First-principles data

* BaCdSn in Imm2: PBEsol (remark: doubtful) electron-phonon coupling constant λ 0.175, electrons' mean free path at 300 K 12.49 nm